Simulation summary

missing O atom with 2 H atoms added, near the boundary of amorphous Al2O3 on amorphous InGa3Zn2O8, a-Al2O3 side of interface 1, d = 1.2 Å | HISS (remark: one site in one model; the glass itself may hold the carrier; the passivant doesn't stay bonded at the defect; includes a wider rearrangement of the stack; its depth differs with its charge; the same calculation in HSE06 missed its lab check) | +4/+2 CTL referenced to the VBM of amorphous InGa3Zn2O8 3.12 eV
tetragonal polymorph of Hf0.5Zr0.5O2 (P42/nmc) with 6.25% of its cation sites taken by Lu and 6.25% by Ta, zero stress, one Hf14Zr14Lu2Ta2O64 special quasirandom structure (SQS) | r2SCAN+rVV10 (remark: not checked against measurements) | smallest pseudocubic lattice constant 5.068 Å | intermediate-length cell edge in the pseudocubic setting 5.075 Å | longest pseudocubic lattice constant 5.192 Å
the gas-phase reaction SeH(OiPr) → SeH2 + Me2CO | ωB97M-V//PBE0-D3(BJ) (remark: not checked against measurements) | reaction enthalpy ΔHr at T = 298 K -55.7 kJ mol⁻¹ | reaction Gibbs free energy at 298 K and 1 bar -104 kJ mol⁻¹ | reaction Gibbs free energy at 500 K and 1 bar -136 kJ mol⁻¹ | reaction Gibbs free energy at 700 K and 1 bar -167 kJ mol⁻¹
amorphous mixed oxide of indium, gallium and zinc in the atomic proportions 1:3:6, O atom (bonded to 1 In, 1 Ga and 2 Zn; 3.46 Å from the defect) at an O vacancy (charge 0; the missing O was bonded to 2 Ga and 1 Zn; nearest metals Ga at 1.3 Å, Ga at 1.7 Å, Zn at 2.3 Å, Ga at 3.1 Å and Zn at 3.1 Å) | r2SCAN (remark: such values missed their lab check; a learned potential made the glass) | ¹⁷O QCC (C_Q) -2.46 MHz | electric field gradient asymmetry parameter 0.80
one Ag atom on free-standing monolayer 1H-MoS2 with two S vacancies, one in each face and as close as they can be, at 6% biaxial tension | r2SCAN+rVV10 (remark: not checked against measurements; leaving the opening costs more) | ΔE‡ for passage through the sheet, relative to the landing site 0.82 eV
α-PbO2-type TiO2 with 2 In for Ti and 1 O vacancy in 12 formula units, lowest arrangement found, stress-free | PBEsol (remark: the same calculation in r2SCAN+rVV10 missed its lab check; the rutile cell can't hold a distortion that may lower it; these methods wrongly put other TiO2 phases below rutile; the α-PbO2-type cell's phonons weren't tested) | E − E_rutile -23.3 meV per formula unit
amorphous In-Ga-Zn oxide (In:Ga:Zn = 2:1:2), Zn atom (bonded to 5 O at 2.00 to 2.33 Å), defect-free, quenched sample 4 | r2SCAN (remark: such values missed their lab check; a learned potential made the glass) | ⁶⁷Zn quadrupolar coupling constant C_Q -18.6 MHz | electric field gradient asymmetry parameter 0.34
surface reaction W(CH3)_ads → W(CH2)_ads + H_ads on single-crystal W(110) | r2SCAN+rVV10//rev-vdW-DF2 (remark: the same calculation in rev-vdW-DF2 missed its lab check) | activation barrier relative to the adsorbed reactant 0.47 eV
an isolated pair of neutral Se and Xe atoms, lowest electronic state found, spin-unrestricted | scalar-relativistic PBE0 (remark: unlike r2SCAN's) | net number of unpaired electrons at 0.45 Å 2
amorphous In-Ga-Zn oxide (In:Ga:Zn = 10:1:1), O atom (bonded to 2 In and 1 Ga; 3.40 Å from the defect) at an O vacancy (charge +2; the missing O was bonded to 3 In; nearest metals In at 2.3 Å, In at 2.5 Å, In at 3.0 Å, In at 3.2 Å and In at 3.5 Å) | HSE06 on r2SCAN geometries (remark: such values missed their lab check; a learned potential made the glass) | ¹⁷O QCC (C_Q) 7.17 MHz
H-covered Ge(110), reaction SiH2Cl2(g) + H* → SiHCl2* + H2(g) (exchange with a surface group; the two bonds swap partners) at a surface Ge atom, 1.36 nm² cell | rev-vdW-DF2//r2SCAN+rVV10 (remark: not checked against measurements) | adsorption energy before reaction, E(adsorbed) − E(separated) -0.22 eV | reaction energy after desorption of the gaseous product, relative to the separated reactants -0.38 eV | E_rxn with the gaseous product still adsorbed, relative to the separated reactants -0.42 eV | desorption energy of the gaseous product 0.05 eV
the gas-phase dissociation iBu⁺ (rearranged) → iPr⁺ + CH2, parent molecule: isobutyl radical | ωB97M-V//ωB97X-D3(BJ) (remark: not checked against measurements) | energy of dissociation at 0 K 4.98 eV